Calculated properties

With r2SCAN+SOC, we obtain for neutral V_{Sc} (site 1 of 3) in Sc5Sb4Bi [Immm, #71] (30-atom host supercell) a DOS near EF (about ±0.4 eV) of 0.305 states/eV per atom.

With HSE12s, we obtain for F substituting for O (5-fold site) in orthorhombic LaTiO3 [Pnma] (8.33% F) (remark: doubtful: the cells may differ in a second way, such as a distortion that only some of them made, so their differences needn't come from the stated change) a DOS near EF (about ±0.4 eV) of 0.242 states/eV per atom.

Calculations on neutral As_{Ni} in CaNi2SiAs [I4mm, #107] (relative to the pure elements, supercell of 25 atoms) with HSE06 hybrid DFT (remark: doubtful: it includes the strain energy of another functional's geometry) yield a formation enthalpy of 1.78 eV.

With r2SCAN meta-GGA, we obtain for neutral Mo_{i} in MoPt2Si3 [Pmc21, #26] (24-atom host supercell) a maximum host-atom displacement Δr_max of 0.359 Å.